optB86b-vdW predicts that ilmenite-type MgSiO3 has a computed E_gap of 6.07 eV. Measurements on MgSiO3 (enstatite, Pbca) find a band gap of 8.8 eV (300 K, normal-incidence specular reflectance).